{"formula": "ordered Cd₀.₂₅Hg₀.₅Zn₀.₂₅Te", "sg": "#160", "xc": "PET-OMAD-S (machine-learned potential)", "mean atomic volume [Å^3/atom]": 32.9}